[PBEsol+DMFT] full-Heusler Co₂FeAl: largest long-lived d-shell local moment in the paramagnetic state = 2.544 Bohr magnetons, maximum short-time (τ = 0) d-shell moment = 2.761 Bohr magnetons
[DFT (PBEsol)] Au₅Cu₃Ni (Fmm2): calculated bandgap energy = 0.00 eV
[DFT (r2SCAN)] YPt₂Si (Pnma), (100) surface, 7.3 Å film: surface energy = 1.87 J/m2
[DFT (PBEsol)] Ta₅Mo₄Ni (P4/mmm), (110) surface, 9.0 Å film: electronic DOS in a window of about ±0.2 eV centered on the Fermi energy = 0.835 states/eV per atom
[HSE12] Tl₂MnSnCl₆ (R3̄), (112̄0) surface, 7.4 Å film (remark: not the ground state; doubtful: the result may have an error that comes from the set-up or the analysis): largest atomic spin magnetic moment = 4.495 Bohr magnetons
[hybrid DFT (HSE06)] La₂ScRh₄Ge₃ (C222), bismuth at the germanium position (BiGe) (8-fold site), 1 in 9: electronic DOS in a window of about ±0.4 eV centered on the Fermi energy = 0.417 states/eV per atom
[SCAN+rVV10] Rb₂ZnP₂Se₆ (P1̄), antimony at the selenium position (SbSe) (site 5 of 6), 1 in 24 (remark: doubtful: it includes the strain energy of another functional's geometry): ΔE_sub = 1.90 eV
[hybrid DFT (HSE06)] Zr₃IrRhAuZn₃ (P3), silver at the iridium position (AgIr), 1 in 6 (remark: doubtful: it includes the strain energy of another functional's geometry): ΔE_sub = 1.92 eV
[DFT (r2SCAN)] L1₁-ordered PtCu, titanium at the copper position (TiCu), 1 in 16: lattice parameter a = 2.730 Å, unit-cell parameter c = 12.75 Å, average distance from the dopant site to its 12 nearest neighbors = 2.706 Å, change in cell volume per atom = 0.759 %
[hybrid DFT (HSE06)] ordered Ta₁.₅Nb₁.₅Pt (R32), neutral platinum antisite on the niobium site (PtNb), 32-atom cell: electronic DOS in a window of about ±0.4 eV centered on the Fermi energy = 0.677 states/eV per atom
[r2SCAN+rVV10] CrGaSe3 (P21/m): avg. interlayer spacing = 10.01 Å
[r2SCAN+rVV10] Ti₂Ni₃Cu (P3̄m1): electronic DOS in a window of about ±0.2 eV centered on the Fermi energy = 0.846 states/eV per atom